NaLi7O4 (Cm) (+0.5% biaxial strain in the (010) plane) was studied in PBEsol (remark: doubtful), where its hole mass (harmonic mean over directions) equals 2.385 m_e.
Within LDA, Sn₄S₅Se₃ (Cm, no. 8) (biaxially strained by -1% in the (001) plane) (remark: doubtful) is found to have a hole mass (harmonic mean over directions) of 0.590 m_e.
Hf₂TiSiO₈ (Cmm2, no. 35) was studied in LDA, where its hole mass (harmonic mean over directions) equals 2.367 m_e.
Within LDA, AlB₇N₈ (Imm2, no. 44) (under 4 GPa pressure) (remark: doubtful) is found to have a hole mass (harmonic mean over directions) of 1.293 m_e.
Within PBEsol, Zn₄SnSiO₈ (C2/m, no. 12) (remark: doubtful) is found to have a hole mass (harmonic mean over directions) of 1.488 m_e.
Within PBEsol, GeSi₃O₈ (Immm, no. 71) (biaxially strained by -1.5% in the (010) plane) is found to have a hole mass (harmonic mean over directions) of 1.211 m_e, an energy relative to the unstrained cell of 9.012 meV/atom and a mean in-plane stress, positive in tension of -12.08 GPa.
Within PBEsol+D3(BJ), Ge₂N₂O (Imm2, no. 44) (ε_[010] = +3%, uniaxial) is found to have a hole mass (harmonic mean over directions) of 1.488 m_e, an energy relative to the unstrained cell of 4.721 meV/atom and a uniaxial stress, positive in tension of 3.892 GPa.
Within PBEsol, Mg₄ZnO₅ (I4/m, no. 87) (biaxially strained by -1% in the (001) plane) (remark: doubtful) is found to have a hole mass (harmonic mean over directions) of 1.820 m_e.
Experimentally, unstrained SiC (α, hexagonal, P63mc) has a hole mass of 1 m_e. 24R-SiC (biaxially strained by -3% in the (0001) plane) was studied in PBEsol, where its hole mass (harmonic mean over directions) equals 0.741 m_e, its energy relative to the unstrained cell equals 37.14 meV/atom and its mean in-plane stress, positive in tension equals -20.17 GPa.
Within r2SCAN, HfO₂ (C2/m, no. 12) (biaxially strained by -0.8% in the (100) plane) (remark: doubtful) is found to have a hole mass (harmonic mean over directions) of 3.834 m_e.
Within PBE, Pb2TiSnO6 (P4/mmm) is found to have a hole mass (harmonic mean over directions) of 0.462 m_e.
YAlO₃ (R32, no. 155) (ε_[11̄00] = +1.2%, uniaxial) was studied in PBE (remark: doubtful), where its hole mass (harmonic mean over directions) equals 1.700 m_e.
GeBi3SbTe7 (P3m1) (-1.5% biaxial strain in the (0001) plane) was studied in LDA, where its hole mass (harmonic mean over directions) equals 0.067 m_e.
HgZnPI (Pmm2, no. 25) (biaxially strained by -1% in the (001) plane) was studied in PBEsol, where its hole mass (harmonic mean over directions) equals 0.352 m_e, its energy relative to the unstrained cell equals 1.420 meV/atom and its mean in-plane stress, positive in tension equals -0.787 GPa.
Sc2In3AlN6 (Amm2) (+3% uniaxial strain along [010]) was studied in revTPSS, where its hole mass (harmonic mean over directions) equals 0.805 m_e.
GeF₂ (P2₁2₁2₁, no. 19) was studied in PBE, where its hole mass (harmonic mean over directions) equals 1.703 m_e.
Within LDA, K5F3Cl2 (R-3m) (at 3 GPa) is found to have a hole mass (harmonic mean over directions) of 1.973 m_e.
Within r2SCAN, Y₂InGaO₆ (R3, no. 146) (under 12 GPa pressure) (remark: doubtful) is found to have a hole mass (harmonic mean over directions) of 2.441 m_e.
Within optB88-vdW, InGa₃Se₃S (P3m1, no. 156) (biaxially strained by -1% in the (0001) plane) is found to have a hole mass (harmonic mean over directions) of 0.243 m_e.
Within r2SCAN, SrAl₂HfO₆ (I4̄2m, no. 121) is found to have a hole mass (harmonic mean over directions) of 1.006 m_e.
Cu2GaAlTe4 (I-4) (-1.2% uniaxial strain along [100]) was studied in PBE+D3(BJ), where its hole mass (harmonic mean over directions) equals 0.127 m_e.
Within PBE, Pb₂Zr₇O₁₆ (R3̄, no. 148) (remark: doubtful) is found to have a hole mass (harmonic mean over directions) of 1.001 m_e.
KScHf₂O₆ (Amm2, no. 38) was studied in r2SCAN, where its hole mass (harmonic mean over directions) equals 1.782 m_e.
A two-dimensional (2D) nanosheet of P₂Se₃ (uniaxial strain of +2% in the sheet plane, transverse to the shortest primitive vector, no Poisson relaxation) was studied in PBE (remark: doubtful: it relaxed to a cell whose proportions differ from the given one's by over 8%), where its hole mass (harmonic mean over directions) equals 4.283 m_e, its energy relative to the unstrained cell equals 2.218 meV/atom and its uniaxial stress, positive in tension equals 0.646 N/m.